rev-vdW-DF2 gives an ordered monolayer of the phosphonic acid C12H27O3P (R-PO(OH)2 → RPO3H* + ½ H2, R = dodecyl) on clean Cu(100) (3.94 molecules per nm², 1 per cell) a number of gauche defects in the tails of 0 per cell, an average number of molecule–surface bonds of 3 per molecule and an average O(molecule)–Cu(surface) bond distance of 2.12 Å.
rev-vdW-DF2 gives an ordered monolayer of the carboxylic acid C5H10O2 (R-COOH → RCOO* + H*, R = butyl, H* on a surface anion) on clean TiO2 anatase (101) (5.17 molecules per nm², 2 per cell) (remark: protons moved, so the layer isn't quite the equation's product) a number of gauche defects in the tails of 0 per cell, an average number of molecule–surface bonds of 1 per molecule and an average O(molecule)–Ti(surface) bond distance of 2.06 Å.
rev-vdW-DF2 predicts that an ordered monolayer of the thiol C11H22S (R-SH → RS* + ½ H2, R = undec-10-enyl) on clean W(110) (4.72 molecules per nm², 1 per cell) has a number of gauche defects in the tails of 0 per cell, an average number of molecule–surface bonds of 4 per molecule and an average S(molecule)–W(surface) bond distance of 2.67 Å.
rev-vdW-DF2 gives an ordered monolayer of the phosphonic acid C11H25O4P (R-PO(OH)2 → RPO3H* + ½ H2, R = 11-hydroxyundecyl) on clean Mo(110) (4.09 molecules per nm², 2 per cell) a number of gauche defects in the tails of 0 per cell, an average number of molecule–surface bonds of 3 per molecule and an average O(molecule)–Mo(surface) bond distance of 2.29 Å.